DFT results

1. BaCa (Pm-3m): r²SCAN density of states within about 0.2 eV of the Fermi level 1.690 states/eV per atom, mean Fermi velocity 2.314 10⁵ m/s
2. Au2CuAl (I-4m2): PBE density of states within about 0.2 eV of the Fermi level 0.256 states/eV per atom, mean Fermi velocity 9.360 10⁵ m/s